Simulation summary

A Sn-on-Al substitution (site 3 of 5) in trigonal Al10MoW [P312] (1 in 30) was studied in LDA, where its density of electronic states g(E) within roughly 0.4 eV on either side of the Fermi level equals 0.199 states/eV per atom.

Within SCAN, a (010) slab of monoclinic Al3InN4 [Cm] (8.0 Å film) is found to have a calculated band gap Eg of 1.90 eV.